r2SCAN+rVV10 run on TlAgSe (space group Pnma) finished: degree of elongation of the equilibrium particle shape = 1.03, Wulff shape flatness = 1.1, area fraction of the dominant facet family in the Wulff shape = 29 %, surface energy weighted by Wulff facet area fractions = 0.46 J/m², nanoparticle formation energy (size 5 nm) = -0.215 eV/atom, sphericity of the Wulff shape = 0.95
RPBE run on ScMg5Pd6 (space group P2/m), (001) face finished: RPBE-calculated hydrogen adsorption energy ΔE_H* = -0.20 eV